Relaxed structures from a DFT study of interstitial O near the interface of amorphous HfO2 on monolayer WS2

They can include metastable forms and reference structures, such as a clean host or a free molecule. Learned potentials proposed many of the starting structures, and made any amorphous part.

A periodic cell (H8Hf46O97S32W16, charge +1, net moment 1 μB), relaxed in r2SCAN+rVV10:
199
Lattice="12.6808 0 0 0 10.9819 0 0 0 19.6542" pbc="T T T"
S 10.85 6.804 1.445
S 12.451 9.57 1.444
S 1.339 1.323 1.48
S 4.492 1.332 1.486
S 7.657 1.33 1.456
S 10.856 1.332 1.481
S 2.914 4.072 1.502
S 6.073 4.075 1.473
S 9.266 4.062 1.469
S 12.441 4.065 1.467
S 1.341 6.818 1.469
S 4.483 6.833 1.507
S 7.661 6.816 1.462
S 2.933 9.573 1.479
S 6.079 9.569 1.499
S 9.264 9.581 1.472
W 6.085 0.415 3.047
W 9.247 0.421 3.019
W 12.433 0.397 3.036
W 7.669 3.161 3.023
W 10.852 3.166 3.04
W 6.086 5.905 3.042
W 9.255 5.904 3.015
W 12.436 5.9 3.025
W 1.341 8.647 3.027
W 7.669 8.643 3.028
W 10.867 8.64 2.998
W 2.917 0.41 3.053
W 1.329 3.155 3.053
W 4.504 3.16 3.055
W 2.913 5.908 3.055
W 4.503 8.655 3.064
S 9.276 9.543 4.544
S 1.314 1.312 4.593
S 4.507 1.329 4.617
S 7.671 1.338 4.596
S 10.821 1.32 4.582
S 2.921 4.084 4.616
S 6.099 4.078 4.604
S 9.254 4.081 4.591
S 12.429 4.085 4.607
S 1.327 6.822 4.605
S 4.508 6.816 4.621
S 7.681 6.82 4.591
S 10.837 6.817 4.566
S 12.436 9.54 4.573
S 2.909 9.558 4.618
S 6.103 9.565 4.62
H 8.768 9.922 6.736
H 11.394 7.473 6.86
H 8.852 3.407 7.106
O 1.843 2.019 7.199
O 3.086 2.548 7.17
O 11.806 10.681 7.199
O 11.7 2.588 7.289
O 8.999 10.642 7.332
Hf 10.491 1.104 7.434
H 6.194 5.468 7.443
O 12.201 7.573 7.381
O 6.666 6.315 7.552
O 1.387 4.615 7.748
O 3.388 6.591 7.727
O 8.77 2.813 7.873
O 5.289 3.95 7.858
O 4.241 9.911 7.904
O 1.868 9.954 8.032
O 5.178 1.145 8.302
Hf 3.46 4.628 8.324
Hf 3.089 0.679 8.433
Hf 12.624 9.408 8.416
O 11.272 4.885 8.52
O 7.523 8.931 8.546
Hf 6.577 2.653 8.649
Hf 0.295 3.065 8.685
Hf 0.21 6.007 8.655
Hf 3.223 8.286 8.664
Hf 5.965 10.223 8.876
O 1.252 7.719 9.155
O 7.497 0.667 9.277
Hf 7.198 6.972 9.282
O 10.399 0.713 9.371
O 0.95 1.315 9.361
O 9.176 6.412 9.402
O 10.702 8.836 9.433
Hf 9.073 10.009 9.437
O 7.487 4.496 9.592
O 5.247 8.065 9.552
O 3.071 3.083 9.653
Hf 9.623 4.385 9.663
O 0.786 4.447 10.137
O 3.624 5.537 10.203
O 3.12 0.232 10.356
O 11.366 3.1 10.424
O 0.349 9.865 10.368
O 6.022 2.574 10.537
O 12.228 6.635 10.554
O 3.046 8.35 10.793
O 5.745 10.62 10.797
O 8.698 2.735 10.941
O 8.455 8.52 10.886
Hf 10.231 7.344 10.977
O 6.463 6.254 11.126
Hf 1.148 0.605 11.235
Hf 10.358 1.564 11.281
Hf 4.567 6.976 11.306
Hf 0.836 8.14 11.259
O 8.92 10.938 11.327
Hf 7.142 1.072 11.408
O 10.29 5.279 11.376
Hf 2.921 3.993 11.483
Hf 6.833 4.203 11.591
Hf 12.264 4.759 11.78
Hf 4.018 10.197 11.899
O 1.537 5.435 12.144
O 12.039 0.785 12.24
O 1.77 2.335 12.159
O 11.598 8.364 12.172
O 4.892 4.269 12.307
O 5.225 8.623 12.489
O 2.006 10.22 12.478
Hf 8.269 9.299 12.795
O 6.908 2.443 13.009
O 8.212 4.703 13.042
O 9.306 7.39 13.013
O 4.482 0.629 13.113
O 1.489 7.903 13.095
O 7.109 10.875 13.145
O 3.769 6.59 13.176
O 9.814 1.731 13.261
O 12.291 3.577 13.429
O 12.14 6.159 13.64
O 9.93 9.861 13.592
O 2.836 4.013 13.744
Hf 1.848 6.108 14.069
Hf 11.059 7.975 14.117
Hf 11.165 0.405 14.172
Hf 1.35 2.62 14.207
O 6.039 5.984 14.211
Hf 8.558 3.036 14.293
Hf 8.07 6.3 14.418
Hf 5.054 7.785 14.351
O 7.213 8.336 14.409
Hf 1.605 9.48 14.434
Hf 5.912 0.898 14.454
Hf 4.676 4.481 14.486
O 12.248 9.633 14.588
O 1.741 0.568 14.701
O 3.565 9.117 14.854
O 4.83 2.517 15.167
Hf 11.57 4.799 15.208
O 9.999 6.18 15.179
O 12.46 1.773 15.399
O 0.956 4.592 15.355
O 1.365 7.572 15.43
O 7.543 1.798 15.529
O 10.198 3.281 15.486
O 7.81 4.537 15.519
O 3.471 5.854 15.515
O 5.734 10.31 15.664
O 10.185 0.576 15.85
O 9.938 8.726 15.908
O 2.285 2.619 16.157
O 11.995 6.588 16.425
O 5.265 7.827 16.385
O 7.863 6.942 16.492
O 5.306 4.52 16.634
Hf 7.104 8.909 16.617
O 1.654 9.697 16.686
Hf 1.296 0.745 16.761
Hf 3.914 9.53 16.87
Hf 11.234 2.114 17.084
Hf 4.26 2.48 17.129
Hf 10.175 7.124 17.143
O 11.839 4.117 17.194
O 8.096 10.548 17.174
O 3.365 0.553 17.327
Hf 1.244 4.012 17.334
Hf 7.218 5.086 17.347
Hf 0.833 7.757 17.298
Hf 10.265 10.203 17.389
O 12.078 0.146 17.453
Hf 7.768 1.577 17.507
Hf 3.828 6.014 17.487
O 3.088 7.939 17.836
O 5.828 1.582 17.941
O 1.639 5.951 17.884
O 11.598 8.478 17.98
O 0.56 2.242 18.055
O 3.272 4.027 18.082
O 9.753 1.293 18.232
O 7.852 3.454 18.156
O 5.67 9.486 18.153
O 9.178 5.675 18.26
O 8.928 8.52 18.259
O 5.705 6.124 18.532
H 5.856 10.37 18.51
H 9.551 4.882 18.665
H 5.877 6.93 19.033
H 8.792 8.358 19.198

A periodic cell (H8Hf46O97S32W16, charge +1, net moment 1 μB), relaxed in r2SCAN+rVV10:
199
Lattice="12.6808 0 0 0 10.9819 0 0 0 19.6542" pbc="T T T"
S 7.872 1.224 1.509
S 11.084 1.231 1.52
S -0.001 3.968 1.531
S 6.284 3.978 1.549
S 9.48 3.962 1.509
S 7.872 6.715 1.534
S 11.078 6.707 1.505
S 0.003 9.459 1.519
S 9.491 9.464 1.535
S 1.574 1.227 1.555
S 4.713 1.232 1.58
S 3.15 3.974 1.601
S 1.583 6.713 1.563
S 4.704 6.728 1.614
S 3.16 9.467 1.582
S 6.296 9.458 1.581
W 3.134 0.315 3.147
W 6.314 0.315 3.119
W 9.481 0.32 3.058
W 12.654 0.304 3.092
W 1.556 3.051 3.133
W 4.733 3.057 3.149
W 7.891 3.056 3.075
W 11.069 3.069 3.076
W 6.311 5.802 3.123
W 9.478 5.796 3.061
W 12.655 5.798 3.089
W 1.562 8.543 3.116
W 7.895 8.542 3.101
W 11.088 8.54 3.065
W 3.139 5.801 3.161
W 4.727 8.546 3.16
S 7.92 1.233 4.621
S 11.048 1.234 4.625
S 9.481 3.976 4.633
S 11.052 6.708 4.613
S 9.506 9.46 4.613
S 12.646 9.454 4.639
S 1.526 1.218 4.67
S 4.737 1.222 4.699
S 3.139 3.963 4.711
S 6.346 3.965 4.672
S 12.633 3.982 4.653
S 1.534 6.716 4.685
S 4.745 6.707 4.71
S 7.92 6.712 4.654
S 3.13 9.455 4.7
S 6.34 9.464 4.694
H 9.191 10.249 6.728
O 7.268 2.567 6.802
O 2.415 1.981 7.183
O 12.172 2.573 7.229
H 11.136 7.375 7.154
O 11.86 10.593 7.226
H 6.25 5.495 7.408
O 12.067 7.495 7.38
O 9.166 10.954 7.385
H 8.653 2.86 7.496
O 6.621 6.386 7.532
O 3.524 6.764 7.492
O 1.52 4.806 7.563
Hf 10.834 1.244 7.709
O 5.129 4.021 7.664
O 4.215 9.78 7.836
O 1.81 9.726 7.975
O 9.458 2.822 8.083
Hf 3.477 4.913 8.218
Hf 2.94 0.453 8.33
O 4.936 1.081 8.315
Hf 1.063 2.89 8.338
O 11.01 5.058 8.387
O 7.486 9.072 8.446
Hf 12.543 9.264 8.451
Hf 6.209 2.634 8.591
Hf 0.071 5.853 8.614
Hf 3.191 8.225 8.712
Hf 5.872 10.251 8.883
O 1.236 7.527 9.121
Hf 7.127 7.159 9.238
O 7.365 0.751 9.25
O 0.942 1.147 9.297
O 8.991 6.418 9.419
O 10.58 8.828 9.377
Hf 9.027 10.128 9.421
O 2.968 3.284 9.499
O 7.402 4.276 9.471
O 10.56 0.632 9.572
Hf 9.533 4.38 9.557
O 5.212 8.122 9.608
O 0.649 4.292 9.983
O 3.511 5.734 10.069
O 3.039 0.158 10.332
O 0.351 9.713 10.392
O 12.088 6.572 10.467
O 5.791 2.586 10.605
O 11.082 3.206 10.571
O 8.34 8.583 10.827
O 5.683 10.613 10.81
Hf 10.097 7.351 10.936
O 2.99 8.297 10.878
O 6.454 6.239 11.006
O 8.483 2.707 11.112
Hf 1.053 0.539 11.217
Hf 0.798 7.938 11.233
O 8.782 0 11.314
Hf 2.721 4.087 11.35
Hf 6.992 1.141 11.419
Hf 10.224 1.616 11.371
O 10.157 5.344 11.391
Hf 4.557 6.899 11.39
Hf 6.76 4.199 11.497
Hf 12.086 4.715 11.654
Hf 3.934 10.159 11.861
O 1.405 5.587 11.977
O 1.679 2.37 12.057
O 11.517 8.293 12.132
O 4.732 4.553 12.156
O 11.964 0.81 12.275
O 5.217 8.603 12.472
O 1.971 10.297 12.529
Hf 8.16 9.36 12.755
O 8.066 4.752 13.039
O 9.167 7.444 12.981
O 4.413 0.593 13.101
O 6.705 2.523 13.065
O 1.376 7.959 13.104
O 7.053 10.957 13.186
O 3.659 6.668 13.265
O 9.725 1.741 13.352
O 12.211 3.637 13.38
O 9.852 9.884 13.546
O 2.688 4.089 13.621
O 12.092 6.209 13.677
Hf 1.695 6.139 14.029
Hf 1.242 2.658 14.14
Hf 10.957 7.999 14.057
Hf 11.087 0.407 14.192
O 5.926 6.053 14.219
Hf 8.431 3.086 14.271
Hf 5.79 0.956 14.443
Hf 4.534 4.566 14.407
Hf 7.967 6.345 14.398
Hf 4.989 7.883 14.367
O 7.136 8.4 14.429
Hf 1.52 9.52 14.427
O 12.154 9.624 14.605
O 1.62 0.613 14.695
O 3.482 9.179 14.87
O 4.7 2.604 15.114
O 9.907 6.256 15.149
Hf 11.467 4.846 15.193
O 0.845 4.613 15.326
O 12.358 1.836 15.379
O 1.329 7.588 15.438
O 7.438 1.858 15.54
O 10.086 3.346 15.486
O 7.736 4.596 15.527
O 3.3 5.775 15.539
O 5.652 10.346 15.682
O 10.089 0.616 15.87
O 9.797 8.805 15.934
O 2.197 2.673 16.117
O 11.899 6.635 16.429
O 5.174 7.861 16.406
O 7.77 6.993 16.504
O 5.221 4.569 16.637
Hf 7.034 8.972 16.613
Hf 1.214 0.8 16.743
O 1.569 9.745 16.69
Hf 3.826 9.579 16.881
Hf 11.143 2.169 17.064
Hf 4.169 2.56 17.088
Hf 10.073 7.186 17.122
O 11.75 4.167 17.187
O 8 10.609 17.246
O 3.281 0.611 17.313
Hf 1.155 4.062 17.3
Hf 7.12 5.14 17.339
Hf 0.743 7.797 17.279
Hf 10.177 10.256 17.409
O 11.995 0.203 17.451
Hf 7.681 1.646 17.498
Hf 3.731 6.048 17.47
O 5.735 1.662 17.926
O 1.536 5.995 17.899
O 3.001 7.98 17.854
O 0.487 2.298 18.047
O 11.503 8.532 17.986
O 3.175 4.067 18.098
O 7.76 3.52 18.188
O 5.583 9.525 18.186
O 9.677 1.369 18.254
O 9.107 5.734 18.276
O 8.835 8.561 18.3
H 5.784 10.418 18.509
H 9.489 4.906 18.59
O 5.609 6.19 18.557
H 5.765 7.086 18.885
H 8.694 8.307 19.216

A periodic cell (H8Hf46O97S32W16, charge +2), relaxed in r2SCAN+rVV10:
199
Lattice="12.6808 0 0 0 10.9819 0 0 0 19.6542" pbc="T T T"
S 1.277 1.298 1.485
S 4.436 1.303 1.489
S 7.603 1.309 1.474
S 10.788 1.31 1.497
S 2.852 4.047 1.507
S 9.202 4.042 1.485
S 12.38 4.043 1.481
S 6.016 4.053 1.481
S 1.281 6.79 1.489
S 4.427 6.8 1.517
S 7.605 6.794 1.477
S 10.79 6.785 1.466
S 2.87 9.541 1.493
S 6.02 9.539 1.514
S 12.385 9.541 1.46
S 9.204 9.56 1.497
W 9.187 0.404 3.039
W 12.37 0.376 3.039
W 7.606 3.142 3.032
W 10.791 3.143 3.047
W 6.029 5.879 3.049
W 9.193 5.882 3.027
W 12.371 5.876 3.04
W 1.274 8.621 3.041
W 7.61 8.621 3.042
W 10.805 8.619 3.018
W 2.855 0.385 3.054
W 6.024 0.39 3.051
W 1.27 3.125 3.058
W 4.44 3.131 3.054
W 2.856 5.878 3.067
W 4.441 8.623 3.07
S 1.253 1.281 4.595
S 4.444 1.304 4.61
S 7.607 1.316 4.602
S 10.772 1.304 4.596
S 2.863 4.042 4.61
S 6.032 4.051 4.606
S 9.195 4.059 4.597
S 12.37 4.055 4.61
S 1.268 6.794 4.609
S 4.453 6.788 4.623
S 7.62 6.795 4.598
S 10.777 6.792 4.58
S 2.851 9.535 4.616
S 6.04 9.541 4.622
S 9.212 9.526 4.562
S 12.372 9.527 4.58
H 8.908 10.009 6.751
O 3.298 2.62 7.088
H 11.218 7.538 7.068
O 1.996 2.043 7.159
H 8.967 3.45 7.17
O 11.834 10.677 7.194
O 11.886 2.591 7.33
O 9.061 10.75 7.345
O 12.133 7.6 7.367
Hf 10.606 1.163 7.531
H 6.276 5.472 7.478
O 6.739 6.332 7.54
O 1.469 4.717 7.661
O 3.52 6.614 7.674
O 8.877 2.825 7.91
O 5.38 3.968 7.863
O 4.284 9.928 7.867
O 1.908 9.945 7.995
O 5.226 1.161 8.315
Hf 3.533 4.65 8.255
Hf 3.143 0.728 8.4
O 11.139 4.972 8.435
Hf 12.674 9.407 8.42
O 7.559 8.973 8.521
Hf 0.659 2.991 8.586
Hf 0.144 5.969 8.602
Hf 3.249 8.298 8.621
Hf 6.644 2.659 8.686
Hf 5.99 10.241 8.878
O 1.274 7.669 9.068
O 7.53 0.691 9.291
O 0.932 1.188 9.348
Hf 7.216 7.026 9.283
O 10.462 0.727 9.438
O 9.159 6.45 9.43
O 10.712 8.866 9.432
O 5.273 8.095 9.548
Hf 9.094 10.052 9.451
O 2.9 3.084 9.552
O 7.513 4.478 9.602
Hf 9.642 4.42 9.675
O 0.694 4.417 10.038
O 3.682 5.481 10.168
O 3.154 0.244 10.337
O 0.399 9.795 10.383
O 6.003 2.581 10.55
O 11.26 3.186 10.547
O 12.222 6.622 10.507
O 3.049 8.321 10.749
O 5.785 10.618 10.803
O 8.452 8.549 10.884
O 8.64 2.708 10.996
Hf 10.235 7.381 10.973
O 6.47 6.255 11.113
Hf 1.16 0.565 11.232
Hf 0.872 8.054 11.219
Hf 10.357 1.594 11.334
Hf 4.575 6.974 11.28
Hf 7.149 1.093 11.438
O 10.281 5.345 11.405
O 8.922 10.948 11.352
Hf 2.929 3.987 11.464
Hf 6.846 4.207 11.594
Hf 12.231 4.742 11.742
Hf 4.046 10.212 11.881
O 1.78 2.328 12.129
O 1.546 5.429 12.06
O 11.634 8.334 12.175
O 12.056 0.781 12.257
O 4.887 4.254 12.303
O 5.218 8.61 12.48
O 2.061 10.229 12.487
Hf 8.282 9.316 12.798
O 6.895 2.458 13.049
O 9.306 7.412 13.021
O 4.514 0.64 13.098
O 8.221 4.707 13.057
O 1.516 7.897 13.068
O 3.776 6.566 13.15
O 7.129 10.89 13.179
O 9.826 1.73 13.311
O 12.303 3.583 13.421
O 12.18 6.156 13.64
O 9.956 9.858 13.594
O 2.82 4.021 13.712
Hf 1.839 6.095 14.031
Hf 11.08 7.967 14.107
Hf 11.185 0.391 14.186
Hf 1.35 2.615 14.186
O 6.047 5.971 14.21
Hf 8.563 3.045 14.31
Hf 5.048 7.766 14.337
Hf 8.077 6.309 14.417
O 7.205 8.343 14.409
Hf 1.628 9.474 14.412
Hf 5.917 0.914 14.462
Hf 4.672 4.477 14.462
O 12.269 9.616 14.606
O 1.739 0.567 14.695
O 3.589 9.128 14.853
O 4.826 2.528 15.172
Hf 11.584 4.802 15.197
O 10.009 6.184 15.169
O 0.966 4.591 15.35
O 12.469 1.78 15.406
O 1.411 7.562 15.409
O 10.208 3.291 15.507
O 7.831 4.55 15.542
O 3.477 5.849 15.495
O 7.547 1.811 15.555
O 5.745 10.339 15.7
O 10.196 0.578 15.87
O 9.929 8.74 15.925
O 2.295 2.62 16.149
O 12.007 6.616 16.386
O 5.277 7.83 16.376
O 7.871 6.955 16.5
O 5.314 4.529 16.647
Hf 7.116 8.925 16.596
O 1.673 9.698 16.676
Hf 1.305 0.746 16.754
Hf 3.928 9.536 16.863
Hf 11.246 2.127 17.085
Hf 4.264 2.486 17.132
Hf 10.185 7.126 17.131
O 11.852 4.136 17.198
O 8.104 10.555 17.226
O 3.371 0.558 17.338
Hf 1.256 4.017 17.321
Hf 0.851 7.762 17.267
Hf 7.214 5.102 17.351
Hf 10.278 10.204 17.398
O 12.09 0.152 17.472
Hf 7.772 1.591 17.521
Hf 3.836 6.019 17.466
O 3.106 7.944 17.841
O 1.647 5.959 17.879
O 5.832 1.595 17.97
O 11.621 8.47 17.986
O 0.574 2.252 18.061
O 3.279 4.033 18.094
O 7.836 3.473 18.194
O 5.688 9.465 18.17
O 9.763 1.323 18.255
O 9.193 5.687 18.28
O 8.963 8.515 18.285
H 5.886 10.357 18.5
H 9.57 4.858 18.599
O 5.7 6.175 18.55
H 5.856 7.07 18.879
H 8.82 8.278 19.205

A periodic cell (H8Hf46O97S32W16, charge +2), relaxed in r2SCAN+rVV10:
199
Lattice="12.6808 0 0 0 10.9819 0 0 0 19.6542" pbc="T T T"
S 5.894 4.268 1.546
S 7.496 7.007 1.547
S 12.254 9.76 1.542
S 1.148 1.515 1.573
S 4.301 1.527 1.551
S 7.492 1.525 1.602
S 10.672 1.527 1.597
S 12.255 4.247 1.582
S 2.729 4.253 1.584
S 9.098 4.257 1.571
S 1.159 6.997 1.559
S 4.314 7.013 1.562
S 10.669 6.998 1.55
S 2.742 9.762 1.56
S 5.9 9.751 1.563
S 9.081 9.776 1.555
W 2.732 0.611 3.134
W 5.863 0.591 3.115
W 9.095 0.589 3.141
W 12.254 0.592 3.136
W 4.326 3.345 3.126
W 7.483 3.395 3.116
W 2.744 6.092 3.129
W 5.904 6.098 3.109
W 9.077 6.093 3.112
W 12.25 6.09 3.123
W 1.157 8.829 3.109
W 4.322 8.837 3.123
W 7.491 8.844 3.105
W 10.668 8.838 3.098
W 1.155 3.333 3.154
W 10.667 3.356 3.154
S 7.451 1.541 4.604
S 12.253 9.726 4.647
S 1.152 1.499 4.697
S 4.317 1.52 4.694
S 10.659 1.509 4.707
S 2.756 4.26 4.692
S 5.904 4.284 4.681
S 9.069 4.281 4.699
S 12.254 4.275 4.701
S 1.161 7.004 4.676
S 4.336 7.01 4.678
S 7.491 7.019 4.664
S 10.655 7.011 4.659
S 2.737 9.747 4.677
S 9.077 9.724 4.663
S 5.913 9.751 4.686
O 7.396 1.572 6.106
H 8.447 0.157 7.062
O 2.515 1.95 7.18
H 9.246 3.322 7.231
H 11.185 7.373 7.183
O 12.158 2.566 7.281
O 11.977 10.603 7.269
O 9.302 10.783 7.337
O 12.129 7.448 7.375
H 6.358 5.367 7.456
O 6.758 6.252 7.538
O 1.65 4.726 7.601
O 3.684 6.594 7.589
Hf 10.861 1.167 7.674
O 5.355 3.83 7.746
O 4.339 9.729 7.807
O 9.177 2.746 8.01
O 1.942 9.707 7.97
Hf 3.125 0.449 8.326
O 5.17 1.029 8.28
Hf 1.116 2.815 8.346
Hf 3.649 4.71 8.271
O 11.057 4.942 8.354
Hf 0.007 9.214 8.439
O 7.602 8.944 8.463
Hf 6.61 2.515 8.599
Hf 0.15 5.766 8.585
Hf 3.295 8.162 8.654
Hf 5.999 10.145 8.866
O 1.335 7.456 9.062
O 7.547 0.615 9.196
O 1.059 1.07 9.297
Hf 7.251 7.015 9.255
O 9.143 6.36 9.44
O 10.739 8.762 9.402
Hf 9.154 9.998 9.408
O 10.614 0.593 9.535
O 3.031 3.146 9.544
O 7.522 4.302 9.517
Hf 9.646 4.329 9.626
O 5.335 8.042 9.581
O 0.658 4.208 9.913
O 3.724 5.525 10.139
O 3.188 0.115 10.324
O 0.482 9.639 10.379
O 5.995 2.48 10.489
O 12.224 6.486 10.457
O 11.18 3.121 10.584
O 3.099 8.226 10.789
O 8.477 8.483 10.844
O 5.828 10.533 10.791
O 8.612 2.606 11.037
Hf 10.246 7.282 10.96
O 6.543 6.162 11.059
Hf 1.192 0.468 11.204
Hf 0.923 7.867 11.203
Hf 4.663 6.901 11.326
O 8.909 10.877 11.31
Hf 7.146 1.028 11.425
Hf 10.357 1.515 11.367
Hf 2.957 3.949 11.428
O 10.298 5.271 11.407
Hf 6.879 4.106 11.529
Hf 12.239 4.615 11.651
Hf 4.072 10.129 11.866
O 1.557 5.405 11.967
O 1.82 2.265 12.082
O 11.672 8.209 12.143
O 4.912 4.246 12.249
O 12.092 0.713 12.26
O 5.294 8.547 12.487
O 2.11 10.2 12.507
Hf 8.3 9.253 12.765
O 6.883 2.396 13.034
O 8.211 4.644 13.042
O 9.316 7.347 12.998
O 4.56 0.574 13.069
O 1.551 7.844 13.06
O 3.808 6.515 13.177
O 7.174 10.837 13.183
O 9.843 1.643 13.339
O 12.346 3.533 13.385
O 9.989 9.786 13.551
O 2.83 3.979 13.67
O 12.241 6.109 13.666
Hf 1.839 6.029 14.008
Hf 1.376 2.552 14.15
Hf 11.104 7.897 14.074
Hf 11.219 0.312 14.185
O 6.069 5.923 14.22
Hf 8.575 2.989 14.288
Hf 5.088 7.726 14.35
Hf 5.936 0.856 14.445
Hf 4.686 4.435 14.44
Hf 8.104 6.247 14.407
O 7.245 8.284 14.413
Hf 1.658 9.412 14.403
O 12.296 9.536 14.59
O 1.763 0.507 14.689
O 3.618 9.071 14.853
O 4.85 2.484 15.149
Hf 11.613 4.744 15.185
O 10.044 6.144 15.153
O 0.99 4.518 15.334
O 12.494 1.724 15.381
O 1.448 7.489 15.403
O 7.57 1.756 15.541
O 10.229 3.238 15.484
O 7.872 4.499 15.542
O 3.476 5.748 15.505
O 5.775 10.269 15.688
O 10.223 0.513 15.869
O 9.962 8.693 15.931
O 2.331 2.563 16.127
O 12.04 6.53 16.416
O 5.303 7.764 16.385
O 7.908 6.909 16.515
O 5.348 4.473 16.645
Hf 7.144 8.875 16.59
Hf 1.345 0.69 16.738
O 1.706 9.639 16.667
Hf 3.955 9.475 16.865
Hf 11.278 2.065 17.064
Hf 4.297 2.433 17.115
Hf 10.223 7.077 17.129
O 11.883 4.063 17.183
O 8.134 10.489 17.243
O 3.407 0.501 17.326
Hf 1.29 3.955 17.303
Hf 0.893 7.693 17.262
Hf 7.243 5.05 17.351
Hf 10.318 10.143 17.407
O 12.128 0.097 17.452
Hf 7.808 1.535 17.503
Hf 3.863 5.949 17.467
O 3.131 7.881 17.839
O 1.684 5.888 17.89
O 5.869 1.536 17.953
O 0.61 2.191 18.045
O 11.68 8.421 17.976
O 3.311 3.958 18.099
O 7.864 3.416 18.191
O 5.719 9.401 18.172
O 9.8 1.266 18.251
O 9.231 5.635 18.284
O 9.057 8.471 18.339
H 5.92 10.29 18.506
H 9.611 4.802 18.586
O 5.716 6.11 18.574
H 5.872 7.011 18.889
H 8.957 8.203 19.256
